Calculated properties

six-coordinated surface site of GaF3(01-12), top Ga atom (originally bonded to 6 F) carrying 2 Cl (the surface has 2 F fewer), surface area of 2.01 nm² per cell by r2SCAN+rVV10 (remark: a state may be metastable) => Bader charge of the Ga atom 2.05 e, total Bader charge of the ligands -1.06 e, outward displacement of the Ga atom -0.05 Å, length of the Ga atom's shortest bond to the surface 1.89 Å, number of the Ga atom's remaining bonds to the surface 4
unmodified β-Ga2O3(010) surface, top Ga atom (originally bonded to 3 O) carrying 3 tfac (the surface has 3 H on its O atoms; tfac = trifluoroacetylacetonate), surface area of 1.37 nm² per cell by r2SCAN+rVV10 (remark: a state may be metastable; crowded by its periodic images; the surface is metastable, as it has a lower form) => Bader charge of the Ga atom 2.07 e, total Bader charge of the ligands -2.11 e, outward displacement of the Ga atom 1.82 Å, length of the Ga atom's shortest bond to the surface 1.90 Å, number of the Ga atom's remaining bonds to the surface 2